First-principles data

1. amorphous SiO2 with 4.1 OH per nm², reaction O-[C3H9Si]* + SiH2I2 → O-SiH2I* + [C3H9Si]I at a full inhibitor layer of (dimethylamino)trimethylsilane (bound by SiMe3(NMe2) + H* → SiC3H9* + C2H7N; 2.8 per nm²), less one molecule per cell,, 1.45 nm² cell, gas at 10 Pa: transition-state theory on optB88-vdW//r²SCAN+rVV10 (remark: not checked against measurements; one patch of a glass that a learned potential made; the slab has a lower form; with estimated vibrations) log10 of the net rate per site in s⁻¹, ignoring competing reactions (250 °C) -17.3, log10 of the net rate per site in s⁻¹, ignoring competing reactions (400 °C) -13.7, log10 of the net rate per site in s⁻¹, ignoring competing reactions (550 °C) -11.3
2. TiN(111), with a full layer of O in the places of the next N, and H on one O in three, carrying the product of O-H* + Ru(EtCp)2 → O-Ru(EtCp)* + EtCpH, reaction Ru(EtCp)* + H2 → RuH(EtCp)* + H* (with that H on an atom that held the fragment), 0.93 nm² cell, gas at 10 Pa: transition-state theory on r²SCAN+rVV10 (remark: not checked against measurements; the precursor's own reaction is doubtful; the product can fall back, so it assumes a further step that takes 1 s; the reference surface relaxed to a lower form) log10 of the net rate per site in s⁻¹, ignoring competing reactions (150 °C) -15.6, log10 of the net rate per site in s⁻¹, ignoring competing reactions (250 °C) -14.7, log10 of the net rate per site in s⁻¹, ignoring competing reactions (350 °C) -14.1, log10 of the net rate per site in s⁻¹, ignoring competing reactions (450 °C) -13.6
3. Mo(110) surface covered by half a monolayer of oxygen on triply coordinated sites in a (2×1) pattern, reaction [C4H9S]* + HfCl4 → Cl* + [C4H9S]HfCl3 at a full inhibitor layer of butanethiol (bound by BuSH → C4H9S* + ½ H2; 5.0 per nm²), A = 1.82 nm², P = 10 Pa: transition-state theory on rev-vdW-DF2//r²SCAN+rVV10 (remark: not checked against measurements; from a constrained structure, not a true saddle; the products lie above the transition state; the top may be a constrained point on the way into the layer; with estimated vibrations) log10 of the net rate per site in s⁻¹, ignoring competing reactions (150 °C) -13.6, log10 of the net rate per site in s⁻¹, ignoring competing reactions (250 °C) -11.0, log10 of the net rate per site in s⁻¹, ignoring competing reactions (350 °C) -9.2
4. disordered RuO2 layer on Ru(0001), with 3.8 OH per nm² (a model of ruthenium's native oxide), carrying the product of O-H* + Mo(NMe2)4 → O-Mo(NMe2)3* + HNMe2, reaction Mo(NMe2)3* + H2 → MoH(NMe2)2* + HNMe2, A = 1.57 nm², P = 10 Pa: transition-state theory on rev-vdW-DF2//r²SCAN+rVV10 (remark: not checked against measurements; its electronic state is in doubt; one patch of a glass that a learned potential made; the precursor's own reaction is doubtful) log10 of the net rate per site in s⁻¹, ignoring competing reactions (150 °C) -21.0, log10 of the net rate per site in s⁻¹, ignoring competing reactions (250 °C) -16.4, log10 of the net rate per site in s⁻¹, ignoring competing reactions (350 °C) -13.4, log10 of the net rate per site in s⁻¹, ignoring competing reactions (450 °C) -11.1
5. clean (111) surface of rhodium, reaction HfCl4 → HfCl3* + Cl* at a full inhibitor layer of butanethiol (bound by BuSH → C4H9S* + ½ H2; 7.0 per nm²), A = 0.99 nm², P = 10 Pa: transition-state theory on rev-vdW-DF2//r²SCAN+rVV10 (remark: not checked against measurements; a surface atom is drawn up, over an unknown barrier; from a constrained structure, not a true saddle; its electronic state is in doubt; r2SCAN+rVV10's magnetism here may be an artefact; the final products' energy is unknown; the top may be a constrained point on the way into the layer; with estimated vibrations) log10 of the net rate per site in s⁻¹, ignoring competing reactions (150 °C) -65.1, log10 of the net rate per site in s⁻¹, ignoring competing reactions (250 °C) -52.8, log10 of the net rate per site in s⁻¹, ignoring competing reactions (350 °C) -44.4
6. hydroxyl-covered hexagonal La₂O₃(0001) (OH coverage 10.0 nm⁻²), reaction O-H* + MoCl5 → O-MoCl4* + HCl at a full inhibitor layer of aniline (bound by aniline + OH* → C6H6N* + H2O; 3.3 per nm²), less one molecule per cell,, A = 1.20 nm², P = 10 Pa: transition-state theory on optB88-vdW//r²SCAN+rVV10 (remark: not checked against measurements; from a constrained structure, not a true saddle; other bonds change too; the adsorbed precursor is ionized, so this holds only at about one per cell; the slab has a lower form; the surface has many forms, and lower ones may exist; the true top may be higher; with estimated vibrations) log10 of the net rate per site in s⁻¹, ignoring competing reactions (250 °C) 4.1, log10 of the net rate per site in s⁻¹, ignoring competing reactions (400 °C) 4.1, log10 of the net rate per site in s⁻¹, ignoring competing reactions (550 °C) 4.0
7. bare Ru(0001), reaction Ru(tmm)(CO)3 → Ru(tmm)(CO)2* + CO* (Ru(tmm)(CO)3 = tricarbonyl(trimethylenemethane)ruthenium) at a full inhibitor layer of imidazole (bound by imidazole → C3H3N2* + ½ H2; 4.4 per nm²), 1.57 nm² cell, gas at 10 Pa: transition-state theory on r²SCAN+rVV10 (remark: not checked against measurements; a spectator ligand has slipped on or left its metal; the inhibitors move aside, over an unknown barrier; with estimated vibrations) log10 of the net rate per site in s⁻¹, ignoring competing reactions (150 °C) -23.8, log10 of the net rate per site in s⁻¹, ignoring competing reactions (250 °C) -19.5, log10 of the net rate per site in s⁻¹, ignoring competing reactions (350 °C) -16.5
8. clean (110) surface of tungsten, reaction WF6 → WF5* + F* at a full inhibitor layer of aniline (bound by aniline → C6H6N* + ½ H2; 2.7 per nm²), less one molecule per cell,, A = 1.48 nm², P = 10 Pa: transition-state theory on optB88-vdW//r²SCAN+rVV10 (remark: not checked against measurements; the product can fall back, so it assumes a further step that takes 1 s; with estimated vibrations) log10 of the net rate per site in s⁻¹, ignoring competing reactions (250 °C) 0.7, log10 of the net rate per site in s⁻¹, ignoring competing reactions (400 °C) 0.8, log10 of the net rate per site in s⁻¹, ignoring competing reactions (550 °C) 0.8
9. (0001)-oriented wurtzite ZnO with a hydroxyl-terminated surface carrying 5.6 bridged OH groups/nm², reaction Ru(EtCp)2 → Ru(EtCp)* + EtCp* (Ru(EtCp)2 = bis(ethylcyclopentadienyl)ruthenium) at a full inhibitor layer of butanethiol (bound by BuSH + OH* → C4H9S* + H2O; 5.5 per nm²), A = 1.44 nm², P = 10 Pa: transition-state theory on optB88-vdW//r²SCAN+rVV10 (remark: not checked against measurements; from a constrained structure, not a true saddle; the final products' energy is unknown; the polar slab has an unscreened field; with estimated vibrations) log10 of the net rate per site in s⁻¹, ignoring competing reactions (150 °C) -115.7, log10 of the net rate per site in s⁻¹, ignoring competing reactions (250 °C) -93.7, log10 of the net rate per site in s⁻¹, ignoring competing reactions (350 °C) -78.8
10. clean (111) surface of platinum, reaction MoO2Cl2 → MoO2Cl* + Cl* at a full inhibitor layer of butylphosphonic acid (bound by BuPO3H2 → PC4H10O3* + ½ H2; 4.8 per nm²), A = 1.67 nm², P = 10 Pa: transition-state theory on optB88-vdW//r²SCAN+rVV10 (remark: not checked against measurements; from a constrained structure, not a true saddle; the product can fall back, so it assumes a further step that takes 1 s; the top may be a constrained point on the way into the layer; with estimated vibrations) log10 of the net rate per site in s⁻¹, ignoring competing reactions (250 °C) -16.5, log10 of the net rate per site in s⁻¹, ignoring competing reactions (400 °C) -15.8, log10 of the net rate per site in s⁻¹, ignoring competing reactions (550 °C) -15.2
11. Mo native oxide, modeled as a-MoO₃ with 4.1 OH/nm², reaction O-H* + HfCl4 → O-HfCl3* + HCl at a full inhibitor layer of ethanol (bound by EtOH + OH* → C2H5O* + H2O; 3.4 per nm²), A = 1.46 nm², P = 10 Pa: transition-state theory on ωB97M-V//r²SCAN+rVV10 (remark: not checked against measurements; a structure isn't fully relaxed; from a constrained structure, not a true saddle; its electronic state is in doubt; one patch of a glass that a learned potential made; the separated products may be too high; with estimated vibrations) log10 of the net rate per site in s⁻¹, ignoring competing reactions (150 °C) -1.7, log10 of the net rate per site in s⁻¹, ignoring competing reactions (250 °C) 1.6, log10 of the net rate per site in s⁻¹, ignoring competing reactions (350 °C) 2.3
12. clean (0001) surface of cobalt, reaction Ru(PhEt)(Et-chd) → Ru(Et-chd)* + PhEt* (Ru(PhEt)(Et-chd) = (1-ethyl-1,4-cyclohexadiene)(ethylbenzene)ruthenium), A = 1.47 nm², P = 10 Pa: transition-state theory on rev-vdW-DF2//r²SCAN+rVV10 (remark: this method missed its lab check on sticking probabilities; crowded by its periodic images; from a constrained structure, not a true saddle; the adsorbed molecule has a nearly broken bond; with estimated vibrations) log10 of the net rate per site in s⁻¹, ignoring competing reactions (150 °C) 4.2, log10 of the net rate per site in s⁻¹, ignoring competing reactions (250 °C) 4.1, log10 of the net rate per site in s⁻¹, ignoring competing reactions (350 °C) 4.0, log10 of the net rate per site in s⁻¹, ignoring competing reactions (450 °C) 3.5
13. bare CoSi₂(111) slab with a Si-Co-Si top trilayer, reaction HfCl4 → HfCl3* + Cl* at a full inhibitor layer of butanethiol (bound by BuSH → C4H9S* + H*; 3.6 per nm²), less one molecule per cell,, A = 1.10 nm², P = 10 Pa: transition-state theory on r²SCAN+rVV10 (remark: not checked against measurements; from a constrained structure, not a true saddle; the product can fall back, so it assumes a further step that takes 1 s; the top may be a constrained point on the way into the layer; with estimated vibrations) log10 of the net rate per site in s⁻¹, ignoring competing reactions (150 °C) -2.4, log10 of the net rate per site in s⁻¹, ignoring competing reactions (250 °C) -4.5, log10 of the net rate per site in s⁻¹, ignoring competing reactions (350 °C) -5.8
14. amorphous WO3 with 4.1 OH per nm² (a model of tungsten's native oxide), reaction [C4H9O3P]H* + MoO2Cl2 → [C4H9O3P]MoO2Cl* + HCl at a full inhibitor layer of butylphosphonic acid (bound by BuPO3H2 + OH* → PC4H10O3* + H2O; 1.4 per nm²), 1.46 nm² cell, gas at 10 Pa: transition-state theory on optB88-vdW//r²SCAN+rVV10 (remark: not checked against measurements; one patch of a glass that a learned potential made; with estimated vibrations) log10 of the net rate per site in s⁻¹, ignoring competing reactions (250 °C) 1.3, log10 of the net rate per site in s⁻¹, ignoring competing reactions (400 °C) 0.8, log10 of the net rate per site in s⁻¹, ignoring competing reactions (550 °C) 0.5
15. amorphous Al2O3 with 7.2 OH per nm², reaction [C8H11O2Si]* + Mo(CO)6 → [C8H11O2Si]Mo(CO)5* + CO at a full inhibitor layer of trimethoxy(phenyl)silane (bound by SiPh(OMe)3 + H* → SiC8H11O2* + CH4O; 1.8 per nm²), 1.11 nm² cell, gas at 10 Pa: transition-state theory on r²SCAN+rVV10 (remark: not checked against measurements; one patch of a glass that a learned potential made; the slab has a lower form; with estimated vibrations) log10 of the net rate per site in s⁻¹, ignoring competing reactions (150 °C) -8.8, log10 of the net rate per site in s⁻¹, ignoring competing reactions (250 °C) -7.1, log10 of the net rate per site in s⁻¹, ignoring competing reactions (350 °C) -5.9
16. clean TiC(100) surface, reaction C4H9S* → C4H8 + SH* at a full inhibitor layer of butanethiol (bound by BuSH → C4H9S* + H*; 2.5 per nm²), slab cell with a surface area of 1.21 nm²: transition-state theory on r²SCAN+rVV10 (remark: this method missed its lab check on layers' densities and losses; the loss may only thin the layer) log10 of the net rate per site in s⁻¹, ignoring competing reactions (150 °C) -1.5, log10 of the net rate per site in s⁻¹, ignoring competing reactions (250 °C) 1.5, log10 of the net rate per site in s⁻¹, ignoring competing reactions (350 °C) 3.6, log10 of the net rate per site in s⁻¹, ignoring competing reactions (450 °C) 5.2
17. amorphous HfO₂ with 6.7×10¹⁴ OH/cm², reaction O-H* + GaMe3 → O-GaMe2* + CH4 (GaMe3 = trimethylgallium) at a full inhibitor layer of aniline (bound by aniline + OH* → C6H6N* + H2O; 4.2 per nm²), A = 1.19 nm², P = 10 Pa: transition-state theory on optB88-vdW//r²SCAN+rVV10 (remark: not checked against measurements; one patch of a glass that a learned potential made; with estimated vibrations) log10 of the net rate per site in s⁻¹, ignoring competing reactions (150 °C) -13.5, log10 of the net rate per site in s⁻¹, ignoring competing reactions (250 °C) -11.7, log10 of the net rate per site in s⁻¹, ignoring competing reactions (350 °C) -10.4
18. Si0.5Ge0.5(100)-(2×1), with one H on each dimer atom, reaction MoCl5 → MoCl4* + Cl* (opening one of the surface's Si-Ge bonds), 1.22 nm² cell, gas at 10 Pa: transition-state theory on r²SCAN+rVV10 (remark: this method missed its lab check on sticking probabilities; a higher saddle may lie on the way; its electronic state is in doubt; one random arrangement of the alloy; other bonds change too; the product can fall back, so it assumes a further step that takes 1 s; with estimated vibrations) log10 of the net rate per site in s⁻¹, ignoring competing reactions (150 °C) -1.6, log10 of the net rate per site in s⁻¹, ignoring competing reactions (250 °C) -2.1, log10 of the net rate per site in s⁻¹, ignoring competing reactions (350 °C) -3.8, log10 of the net rate per site in s⁻¹, ignoring competing reactions (450 °C) -5.1
19. NH₂/NH-terminated amorphous Si₃N₄ (4.3 NH₂/nm², 4.3 NH/nm²), reaction N-H* + HfCp(NMe2)3 → N-Hf(NMe2)3* + CpH (HfCp(NMe2)3 = (cyclopentadienyl)tris(dimethylamido)hafnium), A = 1.16 nm², P = 10 Pa: transition-state theory on optB88-vdW//r²SCAN+rVV10 (remark: r2SCAN+rVV10 missed its lab check on sticking probabilities; a lower, reacted state exists; crowded by its periodic images; its edge-sharing tetrahedra may be unusually reactive; one patch of a glass that a learned potential made; the slab has a lower form; with estimated vibrations) log10 of the net rate per site in s⁻¹, ignoring competing reactions (150 °C) -3.9, log10 of the net rate per site in s⁻¹, ignoring competing reactions (250 °C) -3.9, log10 of the net rate per site in s⁻¹, ignoring competing reactions (350 °C) -4.0, log10 of the net rate per site in s⁻¹, ignoring competing reactions (450 °C) -4.0
20. clean tungsten-terminated WC(0001), reaction C4H12NSi* → CH3* + C3H9NSi* at a full inhibitor layer of (dimethylamino)trimethylsilane (bound by SiMe3(NMe2) → SiC4H12N* + CH3*; 1.1 per nm²), slab cell with a surface area of 0.88 nm²: transition-state theory on optB88-vdW//r²SCAN+rVV10 (remark: r2SCAN+rVV10 missed its lab check on layers' densities and losses; faster ways of decomposing weren't searched; the product can fall back, so it assumes a further step that takes 1 s; the products may lie far above their lowest places; with estimated vibrations) log10 of the net rate per site in s⁻¹, ignoring competing reactions (150 °C) 0.9, log10 of the net rate per site in s⁻¹, ignoring competing reactions (250 °C) 0.7, log10 of the net rate per site in s⁻¹, ignoring competing reactions (350 °C) 0.5, log10 of the net rate per site in s⁻¹, ignoring competing reactions (450 °C) 0.3
21. bare TiSi₂(001) in the C54 phase, reaction Ru(PhEt)(Et-chd) → C16H21Ru* + H* (by C-H scission, with further changes of bonds; Ru(PhEt)(Et-chd) = (1-ethyl-1,4-cyclohexadiene)(ethylbenzene)ruthenium), A = 1.57 nm², P = 10 Pa: transition-state theory on r²SCAN+rVV10 (remark: this method missed its lab check on sticking probabilities; a lower path may exist; assumes that the H is carried off; crowded by its periodic images; other bonds change too; the adsorbed molecule has a nearly broken bond; the slab has a lower form) log10 of the net rate per site in s⁻¹, ignoring competing reactions (150 °C) 4.0, log10 of the net rate per site in s⁻¹, ignoring competing reactions (250 °C) 4.1, log10 of the net rate per site in s⁻¹, ignoring competing reactions (350 °C) 4.1, log10 of the net rate per site in s⁻¹, ignoring competing reactions (450 °C) 4.0
22. clean (111) surface of copper, reaction CoCp(CO)2 → Co(CO)2* + C5H5* (CoCp(CO)2 = dicarbonyl(cyclopentadienyl)cobalt) at a full inhibitor layer of aniline (bound by aniline → C6H6N* + ½ H2; 5.4 per nm²), less one molecule per cell,, A = 1.48 nm², P = 10 Pa: transition-state theory on rev-vdW-DF2//r²SCAN+rVV10 (remark: not checked against measurements; a product has no bond to the surface, and might desorb; from a constrained structure, not a true saddle; the inhibitors move aside, over an unknown barrier; the product can fall back, so it assumes a further step that takes 1 s; with estimated vibrations) log10 of the net rate per site in s⁻¹, ignoring competing reactions (150 °C) -37.4, log10 of the net rate per site in s⁻¹, ignoring competing reactions (250 °C) -31.9, log10 of the net rate per site in s⁻¹, ignoring competing reactions (350 °C) -28.9
23. Si(110) slab with one H adsorbed on each Si atom of the top layer, reaction Si-H* + HfCl4 → Si-Cl* + HfHCl3, A = 1.25 nm², P = 10 Pa: transition-state theory on r²SCAN+rVV10 (remark: this method missed its lab check on sticking probabilities) log10 of the net rate per site in s⁻¹, ignoring competing reactions (150 °C) -13.3, log10 of the net rate per site in s⁻¹, ignoring competing reactions (250 °C) -10.8, log10 of the net rate per site in s⁻¹, ignoring competing reactions (350 °C) -9.1, log10 of the net rate per site in s⁻¹, ignoring competing reactions (450 °C) -7.9
24. (0001) surface of wurtzite CoO bearing 5.7 bridging OH groups per square nanometre, representing cobalt native oxide, reaction O-H* + Ru(cymene)(chd) → O-Ru(cymene)(chd·H)* (Ru(cymene)(chd) = (1,3-cyclohexadiene)(p-cymene)ruthenium), A = 1.40 nm², P = 10 Pa: transition-state theory on optB88-vdW//r²SCAN+rVV10 (remark: r2SCAN+rVV10 missed its lab check on sticking probabilities; a lower path may exist; the product can fall back, so it assumes a further step that takes 1 s; this method nearly closes the oxide's gap) log10 of the net rate per site in s⁻¹, ignoring competing reactions (150 °C) -4.6, log10 of the net rate per site in s⁻¹, ignoring competing reactions (250 °C) -6.6, log10 of the net rate per site in s⁻¹, ignoring competing reactions (350 °C) -8.1, log10 of the net rate per site in s⁻¹, ignoring competing reactions (450 °C) -9.2
25. bare TaN(100), cubic phase, distorted, reaction Ru(EtCp)(NC4H4) → Ru(EtCp)* + NC4H4* (Ru(EtCp)(NC4H4) = (ethylcyclopentadienyl)(pyrrolyl)ruthenium), A = 1.54 nm², P = 10 Pa: transition-state theory on optB88-vdW//r²SCAN+rVV10 (remark: r2SCAN+rVV10 missed its lab check on sticking probabilities; a higher saddle may lie on the way; a structure isn't fully relaxed; its electronic state is in doubt; the adsorbed molecule has a nearly broken bond; the ideal slab's distortion is peculiar to this cell; the product can fall back, so it assumes a further step that takes 1 s) log10 of the net rate per site in s⁻¹, ignoring competing reactions (150 °C) 3.9, log10 of the net rate per site in s⁻¹, ignoring competing reactions (250 °C) 3.3, log10 of the net rate per site in s⁻¹, ignoring competing reactions (350 °C) 2.8, log10 of the net rate per site in s⁻¹, ignoring competing reactions (450 °C) 2.4
26. AlN(0001) (3 NH₂ + 1 NH₃ on every four surface Al atoms) with the surface product of N-H* + MoOF₄ → N-MoOF₃* + HF, reaction MoOF3* + H2 → MoHF3(OH)*, A = 1.00 nm², P = 10 Pa: transition-state theory on optB88-vdW//r²SCAN+rVV10 (remark: not checked against measurements; the adsorbed and transition states count from slightly different forms of the surface; the polar slab has an unscreened field; the precursor's own reaction is doubtful; the product can fall back, so it assumes a further step that takes 1 s; the reference surface relaxed to a lower form; with estimated vibrations) log10 of the net rate per site in s⁻¹, ignoring competing reactions (150 °C) -23.9, log10 of the net rate per site in s⁻¹, ignoring competing reactions (250 °C) -21.6, log10 of the net rate per site in s⁻¹, ignoring competing reactions (350 °C) -20.0, log10 of the net rate per site in s⁻¹, ignoring competing reactions (450 °C) -18.9
27. a-Si₂N₂O with mixed termination (1.7 NH₂ + 3.4 OH + 3.4 NH per nm²), reaction O-H* + Ru(EtCp)2 → O-Ru(EtCp)* + EtCpH (Ru(EtCp)2 = bis(ethylcyclopentadienyl)ruthenium) at a full inhibitor layer of (dimethylamino)trimethylsilane (bound by SiMe3(NMe2) + H* → SiC3H9* + C2H7N; 2.5 per nm²), A = 1.18 nm², P = 10 Pa: transition-state theory on r²SCAN+rVV10 (remark: not checked against measurements; from a constrained structure, not a true saddle; its edge-sharing tetrahedra may be unusually reactive; one patch of a glass that a learned potential made; the final products' energy is unknown; the slab has a lower form; with estimated vibrations) log10 of the net rate per site in s⁻¹, ignoring competing reactions (150 °C) -51.4, log10 of the net rate per site in s⁻¹, ignoring competing reactions (250 °C) -41.9, log10 of the net rate per site in s⁻¹, ignoring competing reactions (350 °C) -35.4
28. amorphous Ta₂O₅ with 4.7×10¹⁴ OH/cm², reaction O-H* + Ru(cymene)(chd) → O-Ru(cymene)(chd·H)* (Ru(cymene)(chd) = (1,3-cyclohexadiene)(p-cymene)ruthenium), A = 1.27 nm², P = 10 Pa: transition-state theory on ωB97M-V//r²SCAN+rVV10 (remark: r2SCAN+rVV10 missed its lab check on sticking probabilities; a lower path may exist; one patch of a glass that a learned potential made; other bonds change too; the product can fall back, so it assumes a further step that takes 1 s; the slab has a lower form) log10 of the net rate per site in s⁻¹, ignoring competing reactions (150 °C) -7.4, log10 of the net rate per site in s⁻¹, ignoring competing reactions (250 °C) -6.9, log10 of the net rate per site in s⁻¹, ignoring competing reactions (350 °C) -8.4, log10 of the net rate per site in s⁻¹, ignoring competing reactions (450 °C) -9.6